Computed values

aqueous-phase B–O bond breaking in the BF2-OSi(OH)3 borosilicate-glass cluster model by anionic OH⁻ with N(CH3)4⁺, 3 additional explicit water molecules, 1 M preassociated etchant, associative pathway by LC-ωPBE-D3(BJ)/SMD//B3LYP-D4 (remark: this method missed its lab check) => Gibbs energy barrier at 25 °C (largest rise from the reactants or any minimum reached first) 96.9 kJ/mol, log10 of the Eyring rate per bond in s⁻¹ (25 °C, 1 mol/L of preassociated etchant) -4.2
aq. Br2 oxidation of Zn(OH)(H2O)2-SH (Zn-S bond, ZnS cluster model), 3 extra explicit H2O, [etchant] = 1 M, multistep oxidation pathway by ωB97M-V/SMD//B3LYP-D4 (remark: this method missed its lab check; the metal has fewer neighbors than in many solids, so may react far more easily than its film; the metal may hold too few waters; ωB97M-V's barriers on metals are below measured ones) => Gibbs energy barrier at 25 °C (largest rise from the reactants or any minimum reached first) 50.0 kJ/mol, log10 of the Eyring rate per bond in s⁻¹ (25 °C, 1 mol/L of etchant) 4.0